Simulation summary

Q: What does HSE06 ΔSCF on r2SCAN+rVV10 geometries give for a Cl atom (in Cl3HMoO; bonded to Mo) of the adsorbed product of the step O-MoCl4* + H2O → O-MoCl3(OH)* + HCl (earlier: MoCl5 binds at O-H and loses Cl as HCl) on hydroxylated monoclinic HfO2 (-111) facet with 2.3 terminal OH and 2.3 μ-OH groups per nm² (at a coverage of 0.76/nm²) (remark: not checked against measurements; the product may have lower forms)?
A: The Cl 2p3/2 BE shift (reference: Cl attached to H in HCl vapor) is -3.65 eV.

Task: estimate the PW6B95-D3(BJ)//ωB97X-D3(BJ) result for the reactant complex of the gas-phase ligand exchange Rh(Me-amd)(CO)2 + Zn(C2H5)2 → Rh(C2H5)(CO)2 + Zn(Me-amd)(C2H5) (singlet; Me-amd: N,N'-dimethylacetamidinate) (remark: not checked against measurements).
Answer: relative enthalpy ΔH at 298 K (isolated reactants taken as zero) -45.6 kJ/mol

Task: estimate the r2SCAN+rVV10 result for a shorted capacitor of tetragonal (P42/nmc) ZrO2 (100) between Ta-ended TaN(111) electrodes (8 cation planes thick, clamped to the polar phase's lattice, pseudocubic indices, fourfold axis in the plane along the polar phase's long axis, rock-salt TaN strained to fit the film, abrupt single-domain model, at the narrower of its two interfaces) (remark: not checked against measurements; an electrode reconstructed).
Answer: d_int (last cation plane of the film to first plane of the electrode) 2.69 Å, buckling of the first electrode layer 0.34 Å, total Bader charge in the interface-side half of the electrode slab 3.18 e/nm², average Bader charge per O atom in the film's outermost O layer -1.34 e and maximum height of the film's O atoms above its outermost cation plane 1.50 Å

Task: estimate the PBEsol result for the band of the O-H stretch of hydrogen-bonded OH2 bonded to La (one mode per cell) at the reacting site after the step La-O-H* + Hf(NMe2)4 → La-O-Hf(NMe2)3* + HNMe2 (earlier: LaCp3 binds at O-H and loses Cp as CpH, then H2O replaces the grafted group's Cp with OH, releasing CpH (twice)) on α-cristobalite SiO2(101) surface with 4.9 single silanol groups per nm² (1.6 nm² surface cell) (remark: another conformer than in r2SCAN+rVV10; other bonds also changed, which the equation doesn't show; the product may have lower forms).
Answer: average bond length for the stretching mode 1.021 Å

Task: estimate the r2SCAN+rVV10 result for the etch step *GaBr + HBr(g) → *GaBr-Br + H (on 1 P), where Br is shared with Ga (HBr splitting its H-Br bond; once the site has reacted with 1 HBr) on pristine GaP(110) surface (1.25 nm² supercell) (remark: the product is barely a minimum).
Answer: zero-point energy correction to the reaction energy, from separated reactants to product 0.09 eV

Q: What does HSE06 give for N on the O site neighboring a vacancy on the Y sublattice in bixbyite Y2O3 (charge -3, spin 1/2, on the Y site with 6 O at a mean 2.28 Å, about C1 symmetry, nucleus: Y with 1 N at 2.22 Å and 5 O at 2.27 to 2.36 Å, 2.22 Å from the atom with the most spin) (remark: the isotropic part lacks core polarization)?
A: The A_iso(⁸⁹Y) is 6.49 MHz and the anisotropic ⁸⁹Y hyperfine parameter b (A∥ = a + 2b) is -1.31 MHz.

Task: estimate the RPBE on r2SCAN geometries result for Co on the Ir site in IrSi (space group Pnma) (chemical-potential range limited by precipitation of the pure elements or by vacancies forming spontaneously, without other compounds as competing phases) (remark: not checked against measurements).
Answer: defect formation energy of dissolved Co, Ir-rich chemical potentials, bulk Co reference 0.42 eV and defect formation energy of dissolved Co, Si-rich chemical potentials, bulk Co reference -0.90 eV

Q: What does r²SCAN give for a Zn atom (bonded to 4 O; 2.52 Å from the defect) at interstitial H (charge -1; as a hydroxyl; nearest metals Ga at 2.5 Å, Zn at 2.5 Å, Zn at 2.5 Å, Zn at 2.6 Å and Ga at 2.7 Å) in amorphous oxide of Ga and Zn in the atomic ratio 2:1 (remark: such values missed their lab check; a learned potential made the glass; metals trap two of the electrons; includes a lasting rearrangement of the glass)?
A: The ⁶⁷Zn quadrupole coupling constant (C_Q) is 22.4 MHz and the asymmetry ηQ of the quadrupole coupling tensor is 0.86.

Task: estimate the HSE06 on r2SCAN geometries result for an O atom (bonded to 1 In, 1 Ga and 1 Zn at 1.86 to 2.14 Å) in amorphous In-Ga-Zn-O (In:Ga:Zn = 2:1:2) (defect-free quenched configuration #5) (remark: such values missed their lab check; a learned potential made the glass).
Answer: ¹⁷O quadrupole coupling C_Q (eQV_zz/h) 5.43 MHz

Q: What does binary-encounter-Bethe (BEB) theory on G0W0 levels//ωB97X-D3(BJ) give for gaseous Ru(acac)(cod) (name: (acetylacetonato)(1,5-cyclooctadiene)ruthenium) (remark: not checked against measurements)?
A: The total electron-impact ionization cross section at 50 eV is 43.9 Å², the total electron-impact ionization cross section at 70 eV is 46.2 Å², the total electron-impact ionization cross section at 100 eV is 44.9 Å², the total electron-impact ionization cross section at 200 eV is 35.7 Å², the total electron-impact ionization cross section at 500 eV is 21.0 Å² and the total electron-impact ionization cross section at 1000 eV is 12.7 Å².

Task: estimate the r2SCAN+rVV10 result for initially bare rutile SnO2(110), after adsorbing 0.8 HBr per nm² (1.29 nm² cell) (remark: sensitive to the slab's thickness).
Answer: mean Bader charge before modification of surface Sn bonded to 1 Br of the added atoms 2.53 e, mean net atomic charge (Bader) after modification, surface Sn with 1 added Br neighbours 2.46 e, avg. Sn-O back bond length, surface before modification, intact bonds, surface Sn with 1 added Br 2.035 Å and average backbond length to O after the modification for surface Sn bound to 1 of the added Br (intact backbonds only) 2.088 Å

Q: What does optB86b-vdW on r2SCAN geometries give for Au migration by the vacancy mechanism in HfC (space group Fm-3m) (on C's site, paired with a vacancy of C) (remark: not checked against measurements; activation energies built on it missed their lab check)?
A: The Em (3D) is 3.90 eV and the highest saddle-point energy for solute jumps, relative to the most stable solute–vacancy pair is 2.57 eV.

Task: estimate the HSE06 ΔSCF on r2SCAN+rVV10 geometries result for a C atom (bonded to 2 O and C) of intact adsorbed EtCOOH on hydroxylated monoclinic ZrO2 (-111) facet with 4.5 μ-OH groups per nm² (at a coverage of 0.75/nm²) (remark: its lab check passed, but had no case like this; at best metastable, as a reacted form is lower; a bond of the surface opens; less sure, as electrons probably drifted into a level that the hole pulls down).
Answer: EB(C 1s) (adsorbate-free surface E_vac = 0, calibrated to one experimental line) 293.90 eV

Q: What does DD-r2SCAN give for F on the O site neighboring Ti on the Hf site in zircon-type HfSiO4 (most stable geometry for each charge state) (remark: not checked against measurements)?
A: The trap level Et − Ev (+1/0) is 3.79 eV, the pressure coefficient of the (+1/0) charge transition level with respect to the valence band edge is 31 meV/GPa and the d[EC − ε(+1/0)]/dP is -6 meV/GPa.

Q: What does HSE06 on r2SCAN geometries give for a Ga atom (bonded to 4 O at 1.83 to 1.91 Å) (the 3rd highest in coupling of 3 such) in amorphous In-Ga-Zn-O (In:Ga:Zn = 1:4:1) (defect-free quenched configuration #8) (remark: such values missed their lab check; a learned potential made the glass)?
A: The C_Q(⁷¹Ga) is -20.7 MHz.

Q: What does r2SCAN ΔSCF on r2SCAN+rVV10 geometries give for an O atom (in OH; bonded to H, and to In of the surface) of the adsorbed product of the step H2O → OH* + H* (H2O dissociates at a bond to H) on pristine InP(110) (at a coverage of 0.68/nm²) (remark: its lab check passed, but had no case like this; the product may have lower forms)?
A: The EB(O 1s) (adsorbate-free surface E_vac = 0, calibrated to one experimental line) is 534.61 eV.